With PBE, we obtain for the (111) surface of Rh in Fm-3m (6.6 Å film) a nearest-neighbor distance averaged over all atoms of 2.658 angstrom, a slab thickness d between the centres of the outermost atoms of 4.300 angstrom and a minimum interatomic distance of 2.658 angstrom.
With PBEsol, we obtain for chlorine replacing carbon in trigonal Hf2ZrCN2 in No. 156 (1 in 4) an a of 3.255 angstrom, a unit-cell parameter c of 7.948 angstrom, a doped-site bond distance d_avg, averaged over the 6 nearest neighbours of 2.479 angstrom and a volumetric strain based on volume per atom of 2.879 %.
Calculations on a neutral N interstitial in PtCuAl3 in P3m1 (30-atom cell) with PBEsol yield a maximum displacement of a host atom from its unrelaxed position of 0.327 angstrom.
Calculations on manganese replacing zinc in tetragonal ordered ZnS0.5Se0.5 in No. 115 (12.5% Mn) with PBEsol yield an a of 3.896 angstrom, a unit-cell parameter c of 5.507 angstrom, a doped-site bond distance d_avg, averaged over the 4 nearest neighbours of 2.414 angstrom and a volumetric strain based on volume per atom of 0.898 %.
Calculations on hexagonal Li11Mg in No. 187 with PBEsol yield a density of states within about 0.4 eV of the Fermi energy of 0.452 states/eV per atom.
Measurements on Y2O3 (cubic, Ia-3) find a mean surface energy of 1.66 J/m² (surface enthalpy). With MACE-MPA-0+D3(BJ) (machine-learned potential), we obtain for the (0001) surface of A-type Y2O3 in P-3m1 (11.6 Å film) a surface energy γ of 1.08 J m⁻².
With PBE, we obtain for oxygen replacing fluorine in rock-salt lithium fluoride (1 in 27) a M_tot per cell of 1 μB and a largest local magnetic moment (spin contribution) of 0.733 μB.
Calculations on a sheet of AlGa5Se6 with PBE+D3 yield a calculated E_gap of 2.00 eV.
Calculations on trigonal In3P2As(11-20) in No. 156 (6.3 Å film) with LDA yield an ionization potential of 5.26 eV.
Calculations on BiSbSe3 in R3m with LDA yield an elastic stiffness c44 of 35.66 GPa, a highest zone-center phonon frequency of the computed cell of 195.9 cm⁻¹ and a Voigt-Reuss-Hill Poisson ratio ν_VRH of 0.244.
As measured, bulk MgF2 (P42/mnm) has a band gap of 12.0 eV. Calculations on pyrite-type magnesium fluoride(001) (7.4 Å film) with HSE06@PBE yield a calculated E_g^dir of 7.835 eV.
With PBE, we obtain for rhombohedral NiFe(10-10) in No. 166 (5.7 Å film) a work function of 4.58 eV.